TASK on r2SCAN geometries run on InAs (F-43m) with Pb replacing 1.56% of the In atoms (2.8×10²⁰ cm⁻³), non-SOC calculation, ordered array of charge-neutral dopants, undoped r2SCAN+rVV10 cell parameters (remark: not checked against measurements; dopant states pin the Fermi level, so the carrier count is an estimate) finished: shift of the valence band edge on doping (aligned at the host's cores) = -0.005 eV, spectral weight kept by the valence band edge = 100 %, share of the valence band edge on Pb = 0.3 %, spin splitting of the valence band edge (minority minus majority) = 0.009 eV, shift of the conduction band edge on doping (aligned at the host's cores) = -0.159 eV, spectral weight kept by the conduction band edge = 68 %
TASK on r2SCAN geometries run on V-doped InGaZnO4 (R3m, 11.1% of In sites substituted, 1.4×10²¹ cm⁻³), crystal with separate Ga and Zn layers, neutral dopants in a periodic supercell, undoped r2SCAN lattice parameters, C_s site symmetry, without SOC (remark: not checked against measurements; another form is close in energy, and other methods may prefer it; the relaxation didn't fully converge) finished: shift of the valence band edge on doping (aligned at the host's cores) = -0.004 eV, spectral weight kept by the valence band edge = 99 %, share of the valence band edge on V = 0.1 %, spin splitting of the valence band edge (minority minus majority) = 0.001 eV, shift of the conduction band edge on doping (aligned at the host's cores) = 0.109 eV, spectral weight kept by the conduction band edge = 95 %
HSE06 on r2SCAN geometries run on 4H-SiC (space group P6₃mc) with 1.56% of the C atoms replaced by Tl (7.6×10²⁰ cm⁻³), periodic neutral impurity centers of 3m symmetry, hexagonal site with a first shell of 4 Si, pristine r2SCAN lattice vectors, non-SOC calculation (remark: not checked against measurements; another form is close in energy, and other methods may prefer it) finished: shift of the valence band edge on doping (aligned at the host's cores) = -0.117 eV, spectral weight kept by the valence band edge = 86 %, share of the valence band edge on Tl = 0.6 %, spin splitting of the valence band edge (minority minus majority) = 0.011 eV, shift of the conduction band edge on doping (aligned at the host's cores) = 0.012 eV, spectral weight kept by the conduction band edge = 93 %
r²SCAN run on GaSb (F-43m) with O on 1.56% of the Sb sites (2.7×10²⁰ cm⁻³), periodic array of neutral dopants, at the undoped r2SCAN+rVV10 lattice, site symmetry 3m, no spin-orbit coupling (remark: not checked against measurements; another form is close in energy, and other methods may prefer it) finished: shift of the valence band edge on doping (aligned at the host's cores) = -0.050 eV, spectral weight kept by the valence band edge = 92 %, share of the valence band edge on O = 0.4 %
HSE06 on r2SCAN geometries run on InSb (F-43m) with Ge replacing 6.25% of the In atoms (9.0×10²⁰ cm⁻³), non-SOC calculation, ordered array of charge-neutral dopants, undoped r2SCAN+rVV10 cell parameters (remark: not checked against measurements; its carriers are neither clearly free nor bound) finished: shift of the valence band edge on doping (aligned at the host's cores) = -0.052 eV, spectral weight kept by the valence band edge = 98 %, share of the valence band edge on Ge = 0.8 %
HSE06 on r2SCAN geometries run on α-phase Ga2O3 (space group R-3c) with 3.12% of the Ga atoms replaced by Ge (1.3×10²¹ cm⁻³), neutral dopants in a periodic supercell, undoped r2SCAN lattice parameters, without SOC (remark: not checked against measurements) finished: shift of the valence band edge on doping (aligned at the host's cores) = -0.040 eV, spectral weight kept by the valence band edge = 98 %, share of the valence band edge on Ge = 0.0 %, shift of the conduction band edge on doping (aligned at the host's cores) = -0.260 eV, spectral weight kept by the conduction band edge = 98 %, share of the conduction band edge on Ge = 3.9 %
TASK on r2SCAN+rVV10 geometries run on 2H-WSe2 (space group P63/mmc) with Sb replacing 2.08% of the Se atoms (6.7×10²⁰ cm⁻³), neutral dopants periodically arranged in the layered bulk, cell fixed to the undoped r2SCAN+rVV10 one, spin-orbit interaction omitted (remark: not checked against measurements) finished: shift of the valence band edge on doping (aligned at the host's cores) = 0.067 eV, spectral weight kept by the valence band edge = 97 %, share of the valence band edge on Sb = 2.7 %, shift of the conduction band edge on doping (aligned at the host's cores) = 0.016 eV, spectral weight kept by the conduction band edge = 98 %, share of the conduction band edge on Sb = 0.4 %